quartz (SiO2) (P3221), H_i-Mg_Si associate, charge 0, spin 1/2, about C1 symmetry, nucleus: O with 2 Si at 1.61 Å, 2.62 Å from the atom with the most spin
functional: PBEsol on HSE06 geometries
isotropic hyperfine parameter a for ¹⁷O: -6.44 MHz
A_dip(¹⁷O) (A∥ = A_iso + 2A_dip): -3.61 MHz
oxygen-17 quadrupole coupling constant (QCC): -4.89 MHz
Voronoi spin population of the atom: 0.022 electrons

baddeleyite-type HfO2, P_O, charge +2, spin 1/2, on the O site with 3 Hf at a mean 2.08 Å, about C1 symmetry, nucleus: O with 3 Hf at 2.03 to 2.14 Å, 2.66 Å from the atom with the most spin
functional: DD-PBE0 on HSE06 geometries
remark: this charge is never the stable one
isotropic hyperfine parameter a for ¹⁷O: -12.6 MHz
A_dip(¹⁷O) (A∥ = A_iso + 2A_dip): -6.01 MHz
oxygen-17 quadrupole coupling constant (QCC): -0.77 MHz
Voronoi spin population of the atom: 0.038 electrons